the Co-Ni compound Co₃Ni (Pmmn, No. 59) was studied in r2SCAN meta-GGA (remark: doubtful: it includes the strain energy of another functional's geometry), where its formation energy equals -0.03 eV per atom. Ag2CuSiSe4 (I-42m) was studied in TPSS (remark: doubtful: it includes the strain energy of another functional's geometry), where its formation energy equals -0.16 eV per atom. Within r2SCAN meta-GGA, Sn₇S₂SeTe₄ (R3m, No. 160) is found to have a formation energy of -0.31 eV per atom. the Ag-Cu compound AgCu₈ (C2/m, No. 12) was studied in MACE-MPA-0 (machine-learned potential), where its formation energy equals 0.04 eV per atom. SrCu3Ge4O12 (Im-3) was studied in DFT (PBEsol), where its formation energy equals -1.53 eV per atom. Within vdW-DF3-opt2, C18H10Cl2N2 (P21/c) (remark: doubtful: it includes the strain energy of another functional's geometry) is found to have a formation energy of -0.04 eV per atom. the Zr-Cu-Zn compound ZrCu₄Zn (F-43m, No. 216) was studied in HSE06 hybrid DFT, where its formation energy equals -0.14 eV per atom. TaNiGe (Imm2) was studied in SevenNet-0 (machine-learned potential), where its formation energy equals -0.39 eV per atom. the Rh-Mg-In compound RhMgIn₃ (Pm-3m, No. 221) was studied in AM05 (remark: doubtful: it includes the strain energy of another functional's geometry), where its formation energy equals 0.00 eV per atom. chalcopyrite CuGaS₂ (I-42d, No. 122) was studied in SCAN, where its formation energy equals -0.70 eV per atom. the manganese nickel germanide MnNiGe (P6₃/mmc, No. 194) was studied in HSE06 hybrid DFT (remark: doubtful: it includes the strain energy of another functional's geometry), where its formation energy equals -0.25 eV per atom. Within N12, the iron nickel silicide Fe₅Ni₄Si₃ (Imm2, No. 44) (Imm2-ordered, unlike-pair fraction 67%) (remark: doubtful: it includes the strain energy of another functional's geometry) is found to have a formation energy of -0.43 eV per atom.